DFT results

pristine monoclinic HfO2(-111), I atom (bonded to 2 Hf of the surface) of reacted SiI4 (split into I3Si (on Hf and O) and I (on Hf)), θ = 0.76 nm⁻² / r2SCAN on r2SCAN+rVV10 geometries (remark: other products may be lower) / Q_Bader of I (ground state): -0.64 e / q_Bader(I) with the core hole (hole charge included): 0.07 e / Bader electrons gained by the adsorbate upon core-hole creation (overestimates the charge transfer): 0.25
(101) surface of α-cristobalite SiO2 with 4.9 Q³ silanols per nm², reaction Ta-O-H* + SiCl4 → Ta-O-SiCl3* + HCl (next cycle's ligand exchange; following O-H* + TaCl5 → O-TaCl4* + HCl and then O-TaCl4* + H2O → O-TaCl3(OH)* + HCl and then O-TaCl3(OH)* + H2O → O-TaCl2(OH)2* + HCl and then O-TaCl2(OH)2* + H2O → O-TaCl(OH)3* + HCl and then O-TaCl(OH)3* + H2O → O-Ta(OH)4* + HCl; the grafted Ta is bonded to one O and one OH of the surface), periodic cell with a 1.63 nm² cross section / transition-state theory on r2SCAN+rVV10 (remark: this method missed its lab check on barriers) / decadic logarithm of the rate of passage over the barrier (s⁻¹ per empty site) starting from gas at 1 Torr and 100 °C: 0.5 / decadic logarithm of the rate of passage over the barrier (s⁻¹ per empty site) starting from gas at 1 Torr and 200 °C: 0.6 / decadic logarithm of the rate of passage over the barrier (s⁻¹ per empty site) starting from gas at 1 Torr and 300 °C: 0.8 / decadic logarithm of the rate of passage over the barrier (s⁻¹ per empty site) starting from gas at 1 Torr and 400 °C: 0.9 / log10 of the first-order rate constant in s⁻¹ for barrier crossing from the adsorbed state at 100 °C: 5.6 / log10 of the first-order rate constant in s⁻¹ for barrier crossing from the adsorbed state at 200 °C: 7.3